First-principles data

r2SCAN+rVV10 gives tetragonal As2 O2 Sr2 Zn3 in I4/mmm an E_form of -1.5 eV per atom.